1. Zr2W3TiC6 in P4mm, #99, +2% biaxial strain parallel to (100), zero out-of-plane strain: DFT (r2SCAN) average DOS within approximately ±0.4 eV of the Fermi level 0.372 states/eV per atom, energy relative to the unstrained structure 18.10 meV per atom, mean in-plane normal stress in the tension-positive convention 12.76 GPa
2. ZrTaCSn in P63mc, #186: BLYP average DOS within approximately ±0.4 eV of the Fermi level 0.476 states/eV per atom
3. Sr2W3O8 in C2/m, #12, (010) plane strained biaxially by -3.6%: DFT (r2SCAN) average DOS within approximately ±0.4 eV of the Fermi level 0.105 states/eV per atom, mean in-plane normal stress in the tension-positive convention -11.28 GPa
4. Cu10AlPt in P-62m, #189: vdW-DF-cx average DOS within approximately ±0.4 eV of the Fermi level 0.360 states/eV per atom
5. ZrPt3S4Se4 in P3m1, #156, pressure: 1 GPa: GFN1-xTB (tight binding) (remark: doubtful: it relaxed to a cell whose proportions differ from the given one's by over 8%) average DOS within approximately ±0.4 eV of the Fermi level 0.636 states/eV per atom
6. Cr2BiTe6 in P-31m, #162, ferromagnetic order: DFT-PBEsol average DOS within approximately ±0.4 eV of the Fermi level 0.553 states/eV per atom, spin polarization P close to the Fermi level 7.42 %, maximum site-projected spin moment 2.623 μ_B
7. Ca3La6BC2Ga3 in C2/m, #12: DFT-PBEsol average DOS within approximately ±0.4 eV of the Fermi level 0.933 states/eV per atom
8. Pd2As in Cmc21, #36, (001) plane strained biaxially by -3.6%: DFT (LDA) average DOS within approximately ±0.4 eV of the Fermi level 0.391 states/eV per atom
9. ordered WTiS1.5Te2.5 in P3m1, #156: DFT (r2SCAN) average DOS within approximately ±0.4 eV of the Fermi level 0.369 states/eV per atom
10. TiRuAs2O8 in Amm2, #38: DFT-PBEsol average DOS within approximately ±0.4 eV of the Fermi level 0.339 states/eV per atom
11. Ge2Cu3ZnO6 in P4mm, #99: r2SCAN+rVV10 average DOS within approximately ±0.4 eV of the Fermi level 0.249 states/eV per atom, spin polarization P close to the Fermi level -10.86 %
12. Sc4ZrTaCo6 in I4/mmm: DFT (r2SCAN) average DOS within approximately ±0.4 eV of the Fermi level 0.405 states/eV per atom, spin polarization P close to the Fermi level 51.03 %, shear modulus (VRH average) 74.20 GPa, modulus of elasticity (Hill average) 185.3 GPa, C11 227.9 GPa, C12 83.27 GPa